DFT results

Within r²SCAN, Ca3Zn3In8 in Immm is found to have a bare intraband plasma frequency ħω_p of 4.36 eV, a minimum Drude plasma frequency over polarization directions of 4.25 eV, a lowest-energy plasmon of 11.53 eV, a −Re(ε)/Im(ε) at a wavelength of 633 nm of 0.37, a solar absorptance at zero transmittance of 29 % and a daylight transmittance of a 10 nm film of 15 %.
Mg2Pd4Zn3 in C2/m was studied in r²SCAN, where its bare intraband plasma frequency ħω_p equals 6.63 eV, its minimum Drude plasma frequency over polarization directions equals 5.24 eV, its −Re(ε)/Im(ε) at a wavelength of 633 nm equals 1.2, its solar absorptance at zero transmittance equals 27 %, its daylight transmittance of a 10 nm film equals 40 % and its hyperbolic bandwidth equals 0.00 eV.